Computed values

We ran r2SCAN on orthorhombic AgGa (0 1 0) (Pmmn) (remark: on (010), O next to Ga, H to Ag and Ga) and found that its DFT-r2SCAN energy of side-by-side H2O dissociation products is 0.24 eV. We ran r2SCAN+rVV10 on orthorhombic ordered MgTe0.75S0.25 (0 1 0) (Pmm2) (remark: from the mean of two faces 0.5 eV apart) and found that its electron affinity at the semilocal level is 3.55 eV and its semi-local DFT ionization potential (IP) is 5.89 eV. We ran r2SCAN+rVV10 on hexagonal Hf2Se (10-10) (P63/mmc) and found that its WF is 4.1 eV. We ran r2SCAN on the (011) surface of Nb2CuSi2 (Immm) and found that its WF is 4.5 eV. When orthorhombic Yb4Ni2C5 (1 1 1) (Pmm2) is calculated with r2SCAN, the surface formation energy is 1.2 J m⁻². When monoclinic SrHfGeO5 (C2/c) is calculated with evGW0 from r2SCAN, the E_g^dir (evGW₀) is 6.64 eV. We ran the study of a defect (r2SCAN, against HSE06's band edges) on a molybdenum substitutional on tantalum in tetragonal Ta9VO25 (I-4) and found that its E_form (mid-gap Fermi level, growth conditions favoring the defect) is -0.55 eV. When hexagonal Rh3Sn (10-10) (P63/mmc) is calculated with RPBE, the hydrogen adsorption energy calculated with the RPBE functional is -0.49 eV, the OH adsorption energy (RPBE) is 0.63 eV and the ΔE_H* − ΔE_OH* from RPBE is -1.12 eV. When monoclinic CuCdAlTe3 (Cm) is calculated with r2SCAN+rVV10, the mass density is 5.52 g/cm^3, the signed distance to the hull of all other phases (positive above) is 15 meV/atom and the cohesive energy per atom is 3.19 eV per atom. When Cu2SnSeS2 (Cc) is calculated with HSE06, the calculated min. direct gap is 0.57 eV. We ran r2SCAN+rVV10 on AgGaSnTe4 (I-4) and found that its enthalpy of formation is -0.2 eV per atom. We ran r2SCAN on L12 NiPd3 and found that its net spin moment is 0.5 μ_B/atom. We ran r2SCAN on tetragonal KCuZnTe2 (1 0 3) (I-4m2) and found that its surface formation energy is 0.2 J m⁻². When monoclinic Hf4BN3 (C2/m) is calculated with r2SCAN, the mass density is 13.08 g/cm^3, the signed distance to the hull of all other phases (positive above) is 19 meV/atom, the cohesive energy per atom is 7.40 eV per atom and the D(E_F) is 0.23 per eV per atom. We ran the study of a defect (r2SCAN+rVV10, against HSE06's band edges) on interstitial Sc in hexagonal GeSb4Te7 (P-3m1) and found that its E_form (mid-gap Fermi level, growth conditions favoring the defect) is 1.95 eV and its energy to form the interstitial from its elemental reservoir at a mid-gap Fermi level is -1.44 eV. When rhombohedral Y2Mn5Co12 (11-23) (R-3m) is calculated with r2SCAN, the surface formation energy is 1.8 J m⁻².